{"formula": "isolated neutral Cr–Ga atom pair", "case": "lowest-lying state found, measured from the free-atom dissociation limit", "xc": "scalar-relativistic LDA", "remark": "not checked against measurements", "interatomic potential at 0.6 Å [eV]": 646.8, "interatomic potential at 0.7 Å [eV]": 377.6, "interatomic potential at 0.8 Å [eV]": 233.3, "interatomic potential at 0.9 Å [eV]": 146.8, "interatomic potential at 1 Å [eV]": 92.34, "interatomic potential at 1.1 Å [eV]": 58.16}
{"formula": "t-phase Hf0.5Zr0.5O2 (space group P42/nmc) with 6.25 cation% Y and 6.25 cation% Ta", "case": "polar-phase (001) in-plane lattice, ε∥ = 0%, this phase in its lowest-energy epitaxial orientation, single quasirandom Hf14Zr14Y2Ta2O64 supercell", "xc": "LDA", "remark": "not checked against measurements", "smallest pseudocubic lattice constant [Å]": 5.007, "intermediate pseudocubic lattice constant [Å]": 5.021, "longest pseudocubic axis [Å]": 5.202}
{"formula": "tellurobismuthite (Bi2Te3)", "case": "F at the Te position (F_Te), Wyckoff 3a site, 6-fold coordinated by Bi, mean neighbour distance 3.27 Å", "xc": "DD-RSH-CAM", "closest fluorine–bismuth distance, charge state +1 [Å]": 2.50, "F displacement from the ideal lattice site, charge state +1 [Å]": 1.24, "closest fluorine–bismuth distance, charge state -1 [Å]": 2.53, "F displacement from the ideal lattice site, charge state -1 [Å]": 1.36}
{"formula": "dissociation of adsorbed CH2NH into adsorbed CH2 and NH on the Si-terminated Mo3Si(110) surface", "xc": "rev-vdW-DF2", "remark": "not checked against measurements", "ΔEr (each adsorbed species calculated separately) [eV]": -0.20}
{"formula": "gaseous SiOCl", "case": "name: chlorooxosilicon", "xc": "ωB97M-V without VV10//ωB97X-D3(BJ)", "permanent dipole moment (PDM) [D]": 2.99}
{"formula": "the reaction CCCHCHCC* → CCHCHCC* + C* on Al/Ni-terminated NiAl(110)", "xc": "harmonic transition-state theory on RPBE//rev-vdW-DF2", "log₁₀ of the forward rate constant kf (s⁻¹) at 200 °C": -7.3, "log₁₀ of the forward rate constant kf (s⁻¹) at 300 °C": -3.8, "log₁₀ of the forward rate constant kf (s⁻¹) at 400 °C": -1.4, "log₁₀(k_−1/s⁻¹), reverse step, per site with θ = 1 for each reacting adsorbate, T = 300 °C": 1.4}
{"formula": "(CH3)3CNH2* → CH3C(CH2)(CH3)NH2* + H* on Mo(110)", "xc": "rev-vdW-DF2", "remark": "this method missed its lab check", "activation energy (Ea) relative to the adsorbed reactant state [eV]": 0.64, "transition-state energy relative to the gas-phase reactant [eV]": -0.70}
{"formula": "free-standing GeO2 in the rutile structure (P42/mnm, (001) slab, thickness = 6 cation layers)", "case": "zero adsorbate coverage", "xc": "r2SCAN+rVV10", "remark": "not checked against measurements; the k-mesh can miss a band edge", "electron affinity from the bulk CBM, averaged over both surfaces [eV]": 4.86}
{"formula": "H3PO4-mediated Si–N bond hydrolysis in Si(CH3)2(NH2)–NHSiH3 (SiCN cluster model) in water", "case": "explicit solvation by 3 further H2O, 1 mol dm⁻³ etchant, by an associative mechanism", "xc": "ωB97M-V/SMD//B3LYP-D4", "remark": "this method missed its lab check", "electronic energy of the post-reactive complex measured from the reactants at infinite separation [kJ mol⁻¹]": -108.0}
{"formula": "4H-SiC", "sg": "P63mc", "case": "V on C's site, 4H polytype, quasi-cubic (k) C site, charge +3, V relaxed off the site, like an interstitial beside a vacancy, no free-carrier scattering, averaged over directions", "xc": "r2SCAN + T-matrix and Boltzmann transport", "remark": "this method missed its lab check on dopants that give free carriers; the defect's scattering is probably a little low", "lattice thermal conductivity at room temperature for a defect concentration of 1 × 10¹⁷ cm⁻³ [W/(m K)]": 426, "κph (T = 300 K, n_def = 1 × 10¹⁸ cm⁻³) [W/(m K)]": 403, "phononic thermal conductivity at room temperature with 1 × 10¹⁹ defects per cubic centimetre [W/(m K)]": 300, "κ_latt(300 K) at a defect concentration of 1×10²⁰ cm⁻³ [W/(m K)]": 148}
{"formula": "clean InP(001) with the (2×4) mixed-dimer reconstruction", "case": "reaction CBr4(g) → CBr3* + Br* (dissociative adsorption; CBr3 goes to the In atom and Br to the P atom) at the two atoms of one dimer (bare In and bare P), cell cross-section 2.77 nm² parallel to the surface", "xc": "r2SCAN+rVV10", "ZPE shift of the forward reaction barrier, from the adsorbed state [eV]": -0.01, "zero-point vibrational contribution to the energy of the activated complex, relative to the separated reactants [eV]": -0.01, "ΔZPE_ads before reaction [eV]": 0.00, "zero-point vibrational contribution to the energy of reaction, with the separated reactants as the zero of energy and the product as the final state [eV]": 0.00}
{"formula": "amorphous InGaZnO4 (a-InGaZnO4)", "case": "O atom (bonded to 2 In and 1 Ga; 3.53 Å from the defect) at an O vacancy (charge 0; the missing O was bonded to 2 In and 1 Zn; nearest metals In at 1.7 Å, In at 2.0 Å, Zn at 2.6 Å, Ga at 3.4 Å and Ga at 3.7 Å)", "xc": "r2SCAN", "remark": "not checked against measurements; a learned potential made the glass; with the core hole its sign may differ", "O 1s BE shift (initial state only) vs. mean O BE of the defect-free film [eV]": -0.69, "initial-state O 1s core-level binding energy shift relative to the same atom in the defect-free structure [eV]": -0.05}
{"formula": "H interstitial in amorphous Ga-Zn-O (Ga:Zn = 2:1)", "case": "168-atom supercell, sample 8", "xc": "HISS", "remark": "a learned potential made the glass; the activation energy is too high, to judge by measurements", "long-range diffusion barrier relative to the most stable site, q = +1 [eV]": 1.58}
{"formula": "Al-doped tetragonal (P42/nmc) ZrO2 with Al on 6.25% of cation sites and compensating vacancies on 1.56% of O sites", "case": "polar-phase (111) in-plane lattice, ε∥ = 0%, this phase in its lowest-energy epitaxial orientation, single quasirandom Zr30Al2O63 supercell", "xc": "r2SCAN", "remark": "the same calculation in r2SCAN+rVV10 missed its lab check", "ΔE relative to the polar Pca2_1 film [meV per formula unit]": 3.2}
{"formula": "gaseous TeH(NCO)", "case": "name: hydrido(isocyanato)tellurium", "xc": "ωB97M-V//ωB97X-D3(BJ)", "weight of Te-centered 5p orbitals in the vertical-ionization hole orbital [%]": 81, "weight of N-centered 2p orbitals in the vertical-ionization hole orbital [%]": 10, "weight of O-centered 2p orbitals in the vertical-ionization hole orbital [%]": 6, "root-mean-square radius of the orbital emptied on vertical ionisation [Å]": 1.9}
{"formula": "amorphous oxide of In and Zn in the atomic ratio 2:1", "case": "O atom (bonded to 1 In and 3 Zn; 3.47 Å from the defect) at interstitial H (charge -1; as a hydroxyl; nearest metals Zn at 2.2 Å, In at 2.6 Å, Zn at 2.9 Å, In at 3.1 Å and In at 3.1 Å)", "xc": "HSE06 on r2SCAN geometries", "remark": "such values missed their lab check; a learned potential made the glass; the structure isn't a minimum in HSE06; it may ionize in a larger cell; metals trap two of the electrons, and in HSE06 such forms are almost never as stable as charge +1; includes a lasting rearrangement of the glass", "¹⁷O quadrupole coupling constant (C_Q) [MHz]": -1.22}